We ran BEEF-vdW on PdAu3Al4 in Cc and found that its formation energy per atom is -0.4 eV/atom.

When Cs1 H5 K1 N1 in Cm is calculated with PBEsol, the formation energy per atom is -0.3 eV/atom.

We ran LDA on Mo1 Nb1 S6 V1 in Cm (remark: doubtful: it includes the strain energy of another functional's geometry) and found that its formation energy per atom is -1.1 eV/atom.

We ran LDA on Ba1 F6 Hf1 in Cmme (remark: doubtful: it includes the strain energy of another functional's geometry) and found that its formation energy per atom is -4.1 eV/atom.

We ran optB88-vdW on Si2 Ta2 W1 in P4/mbm (remark: doubtful: it includes the strain energy of another functional's geometry) and found that its formation energy per atom is -0.3 eV/atom.

When S2 Se1 Sn3 Te3 in R3 is calculated with MS-B86bl (remark: doubtful: it includes the strain energy of another functional's geometry), the formation energy per atom is -0.1 eV/atom.

We ran r2SCAN on Hg5S3Se2 in C2 and found that its formation energy per atom is -0.2 eV/atom.

When TiMo5Al2 in P-4m2 is calculated with PBEsol, the formation energy per atom is -0.3 eV/atom.